DFT results

formula, system, method, minimum nitrogen–indium separation r_min [Å], spring constant for stretching between nitrogen and the closest indium atom [eV/Å²], N–In distance (2nd to 3rd nearest In atoms) [Å], bond-stretching force constant between nitrogen and each of its 2nd to 3rd closest indium atoms [eV/Å²], d(N–In) for the 4th nearest In atom [Å], bond-stretching force constant k between N and its 4th closest In atom [eV/Å²]
bixbyite indium(III) oxide, "point defect N_O, in the q = -1 charge state", DFT-PBEsol, 2.10, 9.6, 2.14, 7.5, 2.16, 6.9